First-principles data

LiGaAsI (#160) was studied in MACE-MPA-0 (machine-learned potential), where its modulus of rigidity (Hill average) equals 14.95 GPa, its polycrystalline Young's modulus (Hill) equals 38.65 GPa, its C11 equals 64.73 GPa, its C12 equals 22.32 GPa, its C13 equals 16.55 GPa and its C33 equals 44.72 GPa.
The (110) facet of LiAg2Cd (#225) (thickness t = 4.6 Å) was studied in DFT (PBEsol), where its work function φ equals 3.8 eV.
Within LAK, a two-dimensional (2D) nanosheet of WMoS2Te2 (#8) (2 layers thick) is found to have a theoretical band-gap energy of 0.0 eV.
Al2InGa3AsN5 (P3) was studied in AM05, where its conduction-band effective mass equals 0.17 m₀.